crystal & theory & remark & result \\
\hline
*WCl₃ → *WCl₂ + *Cl on t-WSi₂(112) (tetragonal phase, Si-terminated) & harmonic transition-state theory on optB88-vdW//rev-vdW-DF2 & the same calculation in rev-vdW-DF2 missed its lab check on barriers & log10 of the forward rate constant in s⁻¹ (200 °C) 12.4; log10 of the forward rate constant in s⁻¹ (300 °C) 12.4; log10 of the forward rate constant in s⁻¹ (400 °C) 12.4; log10 of the backward rate constant in s⁻¹ (300 °C, per site at unit coverages) 8.5 \\
fragmentation of surface-bound CH₂NC into surface-bound CH₂ and CN on the (001) face of beta-Mo₂N terminated by molybdenum and nitrogen & RPBE//rev-vdW-DF2 & not checked against measurements; the program warned about an electronic state & reaction energy (each species adsorbed separately) -0.26 eV \\